Simulation summary

At the PET-OMat-S (machine-learned potential) level, tetragonal KCuH3 [I4/mmm] shows a minimum optical phonon frequency ω_min at the Γ point (imaginary modes negative) of 52.41 cm^-1. At the SevenNet-0 (machine-learned potential) level, MgTlO6Br [P312] shows a minimum optical phonon frequency ω_min at the Γ point (imaginary modes negative) of 78.20 cm^-1. According to MACE-MPA-0+D3(BJ) (machine-learned potential), NaIrS2 [P-3m1] has a minimum optical phonon frequency ω_min at the Γ point (imaginary modes negative) of 117.0 cm^-1. At the PET-OMat-S (machine-learned potential) level, orthorhombic Hf4Ni3Co [Pmmm] shows a minimum optical phonon frequency ω_min at the Γ point (imaginary modes negative) of -66.96 cm^-1. At the DFT-PBEsol level, tetragonal ThFe2Si2 [I4/mmm] (-3.6% uniaxial strain parallel to [100]) shows a minimum optical phonon frequency ω_min at the Γ point (imaginary modes negative) of 136.8 cm^-1. At the MACE-MPA-0 (machine-learned potential) level, trigonal Pb2MnZnO2SeS [P3m1] shows a minimum optical phonon frequency ω_min at the Γ point (imaginary modes negative) of 10.30 cm^-1. According to DFT (r2SCAN), rhombohedral TlUF6 [R-3] (remark: doubtful) has a minimum optical phonon frequency ω_min at the Γ point (imaginary modes negative) of 39.41 cm^-1. According to DFT (LDA), tetragonal Pt5CuP [P4/mmm] has a minimum optical phonon frequency ω_min at the Γ point (imaginary modes negative) of 60.43 cm^-1. At the rVV10 level, rhombohedral COTe [R3m] (at p = 1 GPa) shows a minimum optical phonon frequency ω_min at the Γ point (imaginary modes negative) of 96.62 cm^-1. According to DFT (LDA), InN ((0001) biaxial strain, ε = +0.75%) has a minimum optical phonon frequency ω_min at the Γ point (imaginary modes negative) of 86.52 cm^-1. According to PET-OMat-S (machine-learned potential), Rh4Co5 [I4/mmm] has a minimum optical phonon frequency ω_min at the Γ point (imaginary modes negative) of 127.3 cm^-1. According to DFT-PBEsol, orthorhombic ScPd2Ga [Cmcm] has a minimum optical phonon frequency ω_min at the Γ point (imaginary modes negative) of 80.06 cm^-1. At the AM05 level, NaBe4As3 [P4/mmm] shows a minimum optical phonon frequency ω_min at the Γ point (imaginary modes negative) of 56.67 cm^-1. At the MACE-MPA-0 (machine-learned potential) level, hexagonal Sr2NiPd [P63/mmc] shows a minimum optical phonon frequency ω_min at the Γ point (imaginary modes negative) of 19.65 cm^-1. According to MACE-MPA-0 (machine-learned potential), Fe2NiSn [P4/mmm] (on the lattice of Ir2NiSn) has a minimum optical phonon frequency ω_min at the Γ point (imaginary modes negative) of -25.37 cm^-1. At the MACE-MPA-0 (machine-learned potential) level, Ti2Co4AgIr [P4/mmm] shows a minimum optical phonon frequency ω_min at the Γ point (imaginary modes negative) of 115.5 cm^-1. At the PET-OMat-S (machine-learned potential) level, Mg4PdCu2 [R-3m] shows a minimum optical phonon frequency ω_min at the Γ point (imaginary modes negative) of 93.02 cm^-1. According to PET-OMat-S (machine-learned potential), Hg5Cd2Te7 [R-3m] has a minimum optical phonon frequency ω_min at the Γ point (imaginary modes negative) of -57.95 cm^-1. According to DFT-PBEsol, tetragonal ZnMnSi [P4/nmm] (remark: not the ground state) has a minimum optical phonon frequency ω_min at the Γ point (imaginary modes negative) of 114.3 cm^-1. According to HSE06+D3(BJ), monoclinic C10H6O6 [C2/c] (at p = 4.5 GPa) has a minimum optical phonon frequency ω_min at the Γ point (imaginary modes negative) of 79.73 cm^-1. At the DFT-PBEsol level, orthorhombic PdNiCuSn [Pmmm] shows a minimum optical phonon frequency ω_min at the Γ point (imaginary modes negative) of 114.6 cm^-1. At the PET-OMat-S (machine-learned potential) level, ZrNi2Sb2 [I4/mmm] shows a minimum optical phonon frequency ω_min at the Γ point (imaginary modes negative) of 77.69 cm^-1. According to MACE-MPA-0 (machine-learned potential), orthorhombic Al2PAs [Pmn21] has a minimum optical phonon frequency ω_min at the Γ point (imaginary modes negative) of 66.23 cm^-1. At the DFT (r2SCAN) level, LuSb2O4Cl [P4/mmm] shows a minimum optical phonon frequency ω_min at the Γ point (imaginary modes negative) of 72.84 cm^-1. According to DFT-PBEsol, hexagonal Zr3Ru3GeSi2 [P-62m] has a minimum optical phonon frequency ω_min at the Γ point (imaginary modes negative) of 90.29 cm^-1. According to GFN1-xTB (tight binding), SiSn [P63mc] (+3% biaxial strain in the (0001) plane, other dimensions held) has a minimum optical phonon frequency ω_min at the Γ point (imaginary modes negative) of 35.14 cm^-1. At the r²SCAN+D3(BJ) level, monoclinic C10H10Cl4N2Pt [C2/m] (at p = 1.5 GPa) shows a minimum optical phonon frequency ω_min at the Γ point (imaginary modes negative) of 57.69 cm^-1. According to DFT-PBEsol, orthorhombic TaCr2BC [Pmc21] has a minimum optical phonon frequency ω_min at the Γ point (imaginary modes negative) of 41.43 cm^-1. According to DFT-PBEsol, tetragonal BaAl4 [I4/mmm] ((001) biaxial strain, ε = -0.75%) has a minimum optical phonon frequency ω_min at the Γ point (imaginary modes negative) of 84.38 cm^-1. According to rev-vdW-DF2, hexagonal SnSSe [P63mc] (+3% biaxial strain parallel to (0001), zero out-of-plane strain) has a minimum optical phonon frequency ω_min at the Γ point (imaginary modes negative) of 23.62 cm^-1. At the WC level, orthorhombic Zn4SSe2Te [Pmm2] shows a minimum optical phonon frequency ω_min at the Γ point (imaginary modes negative) of 44.67 cm^-1. According to rVV10, triclinic C6Al2Cl10N2S4 [P-1] has a minimum optical phonon frequency ω_min at the Γ point (imaginary modes negative) of 37.34 cm^-1.